Boltzmann equation in PET-OMat, on a structure that the potential relaxed and DFT didn't gives Mg2MnSiO6 (space group R3) (temperature: 300) a proportion of lattice thermal conductivity due to interband phonon tunnelling at room temperature (Boltzmann transport, machine-learned interatomic potential) of 2.19 %, a 4-phonon scattering normalised by total scattering for heat-transporting modes at room temperature (phonon Boltzmann equation, MLFF) of 3.7 %, a MLIP-BTE mean free path Λ50 at 50% thermal conductivity accumulation at room temperature of 38.8 nm, a MLIP lattice thermal conductivity in the a direction at room temperature from the phonon BTE of 17.84 W/m·K, a κ_lat along the b axis at room temperature from the phonon Boltzmann equation with a machine-learned potential of 17.84 W/m·K and a lattice thermal conductivity κL in the c direction at room temperature from the phonon BTE with a machine learning interatomic potential of 12.93 W/m·K.
r2SCAN gives CrNi (space group P4/mmm) a mass density of 7.89 g/cm^3, a signed distance to the hull of all other phases (positive above) of 3 meV/atom, a cohesive energy (E_coh) of 4.07 eV per atom and an electronic DOS g(EF) of 0.80 per eV per atom.
vdW-DF-cx gives ZrTiS6 (space group Pm) a mass density of 3.57 g/cm^3 and a signed distance to the hull of all other phases (positive above) of 16 meV/atom.
r2SCAN predicts that ordered Ga0.2Al0.8As (space group I-4) (temperature: 300) has a phonon thermal conductivity κph in the direction where it is highest, from the Boltzmann equation with r2SCAN at room temperature of 46.73 W/m·K, a κL (avg., isotopically pure, 300 K, r2SCAN-BTE) of 46.63 W/m·K, a four-phonon scattering fraction for heat-carrying modes at room temperature from the Boltzmann transport equation with r2SCAN of 10.0 %, a thermal-conductivity-weighted median phonon mean free path at room temperature from r2SCAN BTE calculations of 404.3 nm, a lattice contribution to the thermal conductivity along a at room temperature (Boltzmann transport, r2SCAN functional) of 46.73 W/m·K and a phonon thermal conductivity along b at room temperature from r²SCAN Boltzmann transport calculations of 46.73 W/m·K.
r2SCAN predicts that TlAgTiTe3 (space group Cmcm) has an E_form of -0.5 eV per atom.
r2SCAN gives the (11-20) surface of GeBrCl (space group R3m) a specific surface energy of 0.0 J m-2.
r2SCAN predicts that Nb7MoC8 (space group Fm-3m) has a mass density of 7.85 g/cm^3, a signed distance to the hull of all other phases (positive above) of 43 meV/atom, a cohesive energy (E_coh) of 7.51 eV per atom and an electronic DOS g(EF) of 0.34 per eV per atom.
r²SCAN+U predicts that CrTaO4 (space group Pmc21) has a cell volume per atom of 12 Å3/atom.
r2SCAN gives MoAs2Te2 (space group P3m1) a net spin moment of 0.0 Bohr magnetons per atom.
Boltzmann equation in PET-MAD, on a structure that the potential relaxed and DFT didn't predicts that AgP4N7 (space group C2/c) (temperature: 300) has a direction-averaged lattice thermal conductivity at room temperature from the phonon BTE with a machine-learning interatomic potential of 7.63 W/m·K, a lattice thermal conductivity along the most conductive direction at room temperature from the Boltzmann transport equation with a machine-learned potential of 13.15 W/m·K, a smallest principal value of the MLIP-based BTE lattice thermal conductivity tensor at room temperature of 4.10 W/m·K, a ratio of largest to smallest principal lattice thermal conductivity at room temperature from the phonon Boltzmann equation with a machine-learnt potential of 3.20, a directionally averaged lattice thermal conductivity κL of the isotopically pure crystal at room temperature from the phonon BTE with an ML potential of 7.66 W/m·K and an average phonon linewidth-to-frequency ratio at room temperature from the Boltzmann transport equation with a machine-learned interatomic potential of 1.20 %.
strained cells' stresses (r²SCAN) gives Zn2AuAlTe4 (space group I-42m) (temperature: 600, bands: hse06, carriers: holes, doping: 19) a longitudinal modulus used as AMSET input of 83 GPa.
r²SCAN+U gives TlPbCuSiO4 (space group P21) a cell volume per atom of 17 Å3/atom.
HSE06, on the structure from r²SCAN+U, of the electrons alone, at long wavelengths predicts that BiFe2SbO6 (space group R3) has a birefringence Δn of 0.148 and an index of refraction of 2.402.
r2SCAN predicts that CaHf6TiCo6PtSb7As (space group R3m) has a shear modulus μ of 73 GPa and a Young's modulus E of 184 GPa.
r²SCAN+rVV10 gives potassium tetraiodozincate (K2ZnI4) (space group P2_1) a mass density of 3.88 g/cm^3, a signed distance to the hull of all other phases (positive above) of -13 meV/atom and a cohesive energy (E_coh) of 2.60 eV per atom.
r2SCAN gives the (101) facet of AgZnIn4 (space group P4/nbm) an electron work function of 4.1 eV.
r2SCAN gives the (320) surface of In2GeS (space group Pna21) a specific surface energy of 0.5 J m-2.
r2SCAN predicts that the (0001) facet of SrAgAl4Si2 (space group R-3m) has a specific surface energy of 1.0 J m-2.
r²SCAN+rVV10 gives the (101) facet of Cs2PdI2Cl4 (space group I4/mmm) (remark: may be polar) a specific surface energy of 0.3 J m-2.
r2SCAN predicts that LaAuSn (space group F-43m) (temperature: 300) has a phonon thermal conductivity κph in the direction where it is highest, from the Boltzmann equation with r2SCAN at room temperature of 2.41 W/m·K, a κL (avg., isotopically pure, 300 K, r2SCAN-BTE) of 2.43 W/m·K, a four-phonon scattering fraction for heat-carrying modes at room temperature from the Boltzmann transport equation with r2SCAN of 14.0 %, a thermal-conductivity-weighted median phonon mean free path at room temperature from r2SCAN BTE calculations of 61.7 nm, a lattice contribution to the thermal conductivity along a at room temperature (Boltzmann transport, r2SCAN functional) of 2.41 W/m·K and a phonon thermal conductivity along b at room temperature from r²SCAN Boltzmann transport calculations of 2.41 W/m·K.
Boltzmann equation in PET-MAD, on a structure that the potential relaxed and DFT didn't gives CsKAl2O4 (space group P-1) (temperature: 300) a proportion of lattice thermal conductivity due to interband phonon tunnelling at room temperature (Boltzmann transport, machine-learned interatomic potential) of 30.11 %, a 4-phonon scattering normalised by total scattering for heat-transporting modes at room temperature (phonon Boltzmann equation, MLFF) of 12.1 %, a MLIP-BTE mean free path Λ50 at 50% thermal conductivity accumulation at room temperature of 2.5 nm, a MLIP lattice thermal conductivity in the a direction at room temperature from the phonon BTE of 2.81 W/m·K, a κ_lat along the b axis at room temperature from the phonon Boltzmann equation with a machine-learned potential of 0.88 W/m·K and a lattice thermal conductivity κL in the c direction at room temperature from the phonon BTE with a machine learning interatomic potential of 2.56 W/m·K.
r²SCAN, at 300 K with vibrations predicts that Nb2Ni (space group I4/mcm) has a mean atomic volume at room temperature (r²SCAN, lattice vibrations included) of 15.68 Å3/atom.
HSE06 predicts that LaAgTe2 (space group P21/c) has a calculated band-gap energy of 1.4 eV.
r2SCAN predicts that SrC6F (space group P63/mmc) has an electron-phonon resistivity at 300 K of 8 uOhm cm.
r2SCAN gives La2MgO4 (space group Cmce) a net spin moment of 0.0 Bohr magnetons per atom.
r2SCAN gives NiCo2O4 (space group Imma) a cell volume per atom of 9 Å3/atom.
r2SCAN gives Sr8Zr3TiGe4O24 (space group Pm-3m) a cell volume per atom of 12 Å3/atom.
HSE06 predicts that Li7I6Br (space group R3) has a calculated minimum direct band gap of 5.39 eV.
r2SCAN gives Mg2HgPo3 (space group Fdd2) an E_form of -0.5 eV per atom.
r2SCAN gives KPdF5 (space group P2_12_12_1) a bulk modulus of 24 GPa.
r2SCAN predicts that B22P3S4 (space group P-3m1) has a mass density of 2.51 g/cm^3, a signed distance to the hull of all other phases (positive above) of 9 meV/atom and a cohesive energy (E_coh) of 5.81 eV per atom.
HSE06 gives chalcopyrite BeSiAs2 (space group I-42d) (temperature: 300) a HSE06 κph(300 K) along the crystallographic c axis from the Peierls–Boltzmann equation of 140.19 W/m·K.